First-principles data

## MgGeSe3 (P2_1/m, #11)
r2SCAN+rVV10 results
magnesium electric field gradient (Vzz): 1.73 ×10²¹ V/m²
electric field gradient asymmetry η at the magnesium nucleus: 0.10
magnitude of the Mg quadrupole coupling constant: 8.32 MHz
highest NQR transition frequency for Mg: 2.49 MHz
germanium electric field gradient (Vzz): -6.86 ×10²¹ V/m²
electric field gradient asymmetry η at the germanium nucleus: 0.23

## Sr5Ga2Bi (I4/mcm)
r2SCAN meta-GGA results
gallium electric field gradient (Vzz): 4.28 ×10²¹ V/m²
electric field gradient asymmetry η at the gallium nucleus: 0.48
magnitude of the Ga quadrupole coupling constant: 17.7 MHz
highest NQR transition frequency for Ga: 9.17 MHz
bismuth electric field gradient (Vzz): 6.44 ×10²¹ V/m²
electric field gradient asymmetry η at the bismuth nucleus: 0.00

## RbTaS3 (P2_1/m, #11)
r2SCAN+rVV10 results
rubidium electric field gradient (Vzz): 3.00 ×10²¹ V/m²
electric field gradient asymmetry η at the rubidium nucleus: 0.11
magnitude of the Rb quadrupole coupling constant: 9.68 MHz
highest NQR transition frequency for Rb: 4.85 MHz
tantalum electric field gradient (Vzz): 10.9 ×10²¹ V/m²
electric field gradient asymmetry η at the tantalum nucleus: 0.94

## Mg3Rh2Ga3 (Cmcm, #63)
r2SCAN meta-GGA results
rhodium electric field gradient (Vzz): -3.37 ×10²¹ V/m²
electric field gradient asymmetry η at the rhodium nucleus: 0.19

## Sr2RhPd3Bi4 (P-4m2, #115)
r2SCAN+rVV10 results
strontium electric field gradient (Vzz): -0.40 ×10²¹ V/m²
electric field gradient asymmetry η at the strontium nucleus: 0.40
magnitude of the Sr quadrupole coupling constant: 2.97 MHz
highest NQR transition frequency for Sr: 0.488 MHz
rhodium electric field gradient (Vzz): 0.93 ×10²¹ V/m²
electric field gradient asymmetry η at the rhodium nucleus: 0.00

## Ba6Bi2NF (Fm-3m, #225)
r2SCAN+rVV10 results
barium electric field gradient (Vzz): -11.6 ×10²¹ V/m²
electric field gradient asymmetry η at the barium nucleus: 0.00
magnitude of the Ba quadrupole coupling constant: 66.1 MHz
highest NQR transition frequency for Ba: 33.0 MHz
bismuth electric field gradient (Vzz): 0.00 ×10²¹ V/m²
nitrogen electric field gradient (Vzz): 0.00 ×10²¹ V/m²

## La3Ru2Pd2Ge4 (Immm, #71)
r2SCAN meta-GGA results
ruthenium electric field gradient (Vzz): 8.66 ×10²¹ V/m²
electric field gradient asymmetry η at the ruthenium nucleus: 0.11
magnitude of the Ru quadrupole coupling constant: 96.4 MHz
highest NQR transition frequency for Ru: 28.8 MHz
palladium electric field gradient (Vzz): 16.2 ×10²¹ V/m²
electric field gradient asymmetry η at the palladium nucleus: 0.10

## YScNiRu (P4mm)
r2SCAN meta-GGA results
yttrium electric field gradient (Vzz): -0.25 ×10²¹ V/m²
electric field gradient asymmetry η at the yttrium nucleus: 0.00
scandium electric field gradient (Vzz): 2.18 ×10²¹ V/m²
electric field gradient asymmetry η at the scandium nucleus: 0.00
magnitude of the Sc quadrupole coupling constant: 11.6 MHz
highest NQR transition frequency for Sc: 2.48 MHz